Calculated properties

Calculations on HfZr2W3N6 (space group No. 143) with LDA (remark: doubtful: it includes the strain energy of another functional's geometry) yield a formation enthalpy of -1.43 eV/atom.
Calculations on SrPtSi(001) (space group No. 198) (thickness t = 6.5 Å) with AM05 (remark: doubtful: it includes the strain energy of another functional's geometry) yield a surface energy per unit area of 1.28 J/m².